* WMoSe4 in P-6m2, neutral Se-on-W antisite, 24-atom cell, from the pure elements: PBE+rVV10L (remark: doubtful: it includes the strain energy of another functional's geometry) formation energy 4.92 eV
* In2GaAl3N6 in Cm, neutral In vacancy (site 2 of 2), 36-atom cell, from the pure elements: MACE-MPA-0+D3(BJ) (machine-learned potential) formation energy 5.49 eV
* cubic Si$_7$C in P$\bar{4}$3m, neutral silicon on the carbon site, in the silicon-rich limit, using a cell of 32 atoms: r2SCAN (remark: doubtful: it includes the strain energy of another functional's geometry) formation energy -0.33 eV
* monoclinic tin silicide (SnSi$_5$) in P2$_1$/m, neutral vacant tin site, in the tin-rich limit, using a cell of 24 atoms: PBEsol formation energy 3.07 eV
* trigonal MgZn$_3$S$_2$Se$_2$ in P3m1, neutral vacant magnesium site, pure-element reservoirs, 32-atom supercell: PBE formation energy 4.30 eV
* orthorhombic Cs$_5$Cl$_3$Br$_2$ in Cmmm, neutral bromine on the chlorine site (site 2 of 2), pure-element reservoirs, 30-atom supercell: PBEsol formation energy 0.19 eV
* monoclinic gallium aluminum nitride (Ga$_5$AlN$_6$) in Cm, neutral vacant nitrogen site (site 6 of 6), pure-element reservoirs, 24-atom supercell: PET-OMat-S+D3(BJ) (machine-learned potential) formation energy 3.10 eV
* rhombohedral Hf-Au-Al compound Hf$_2$AuAl$_3$ in R$\bar{3}$m, neutral hafnium on the aluminum site, pure-element reservoirs, 24-atom supercell: PBE (remark: doubtful: it includes the strain energy of another functional's geometry) formation energy 1.77 eV
* tetragonal Ba$_2$LaCu$_2$TaO$_8$ in P4/mmm, neutral hydrogen in an interstitial position, pure-element reservoirs, 28-atom supercell: PBEsol formation energy 2.82 eV
* 2H-gold, neutral gold vacancy, pure-element reservoirs, 36-atom supercell: EAM (force field) formation energy 1.06 eV; vs experiment: Au (Fm-3m): vacancy formation energy = 0.95 eV (monovacancy)
* CuAu-ordered Ga2PAs in P-4m2, neutral Ga vacancy, 32-atom cell, from the pure elements: LDA (remark: doubtful: it includes the strain energy of another functional's geometry) formation energy 3.97 eV
* monoclinic SnSi$_5$Ge$_6$ in Cm, neutral tin on the germanium site (site 5 of 6), pure-element reservoirs, 36-atom supercell: WC (remark: doubtful: it includes the strain energy of another functional's geometry) formation energy 0.38 eV
* Ni6TlAlN2 in P4/mmm, neutral Al vacancy, 40-atom cell, from the pure elements: PET-OMat-S (machine-learned potential) formation energy 1.75 eV
* Ga2AlP3 in P3m1, neutral Al vacancy (site 1 of 2), 36-atom cell, from the pure elements: PBEsol formation energy 4.77 eV
* trigonal Cd$_2$Zn$_2$S$_3$Se in P3m1, neutral vacant sulfur site (site 2 of 3), pure-element reservoirs, 32-atom supercell: PBEsol formation energy 2.51 eV
* hexagonal manganese diboride (MnB$_2$) in P6/mmm, neutral vacant boron site, in the boron-rich limit, using a cell of 24 atoms: PET-OMat-S (machine-learned potential) formation energy 0.40 eV